Computed values

In6TeSe3S2, sheet | PBE+D4 (remark: doubtful) | ionisation energy 6.08 eV